First-principles data

[HSE06+D3(BJ)//r2SCAN+rVV10] a 2-atom Rh cluster on hydroxylated monoclinic HfO2(-111), with 2.3 terminal OH and 2.3 bridging OH per nm², lowest form found, unreacted with the surface (remark: the same calculation in r2SCAN+rVV10 missed its lab check; may include a change of the surface itself; rests on an intact structure that is metastable against reacting with the surface): binding energy per atom against isolated adatoms (positive if bound) = 0.08 eV, energy to detach one atom as an isolated adatom = 0.17 eV
[r2SCAN+rVV10] amorphous SiO2 with 4.1 OH per nm², etch step (*O)SiCl3 + HCl(g) → *OH + SiCl4(g) (HCl breaking the last Si-O back bond; once the site has reacted with 2 HCl), at the Si that starts bonded to O at 1.61, Cl at 2.01, Cl at 2.03 and Cl at 2.04 Å, whose 1.61 Å bond breaks, 1.45 nm² cell (remark: one patch of a glass that a learned potential made; one site of one small amorphous model; the surface is metastable, as it has a lower form): zero-point correction to the adsorption energy before reaction = 0.05 eV, zero-point correction to the reaction energy (from the separated reactants to the separated products) = 0.11 eV